Computed values

Q: What does PBE0 give for strontium zirconium palladium telluride (SrZrPdTe3) (space group No. 11) (remark: doubtful)?
A: The calculated width of the largest electronic gap close to EF is 0.434 eV and the calculated energy gap between occupied and unoccupied states is 0.434 eV.

Q: What does DFT (PBEsol) give for V_{Zn} (q = 0) (site 3 of 3) in cadmium zinc telluride (Cd4Zn3Te7) (space group No. 44) (28-atom simulation cell) (remark: doubtful)?
A: The calculated width of the largest electronic gap close to EF is 0.735 eV.

Task: estimate the r2SCAN0+SOC result for Pb_{Si} (site 5 of 6) in Si3Ge2Sn (space group No. 6) (1/12 substitution).
Answer: calculated width of the largest electronic gap close to EF 1.167 eV and calculated energy gap between occupied and unoccupied states 1.167 eV

Q: What does hybrid DFT (HSE06) give for V_{Se} (q = 0) in In2BaS2Se2 (space group No. 66) (28-atom simulation cell)?
A: The calculated width of the largest electronic gap close to EF is 1.675 eV and the calculated energy gap between occupied and unoccupied states is 1.675 eV.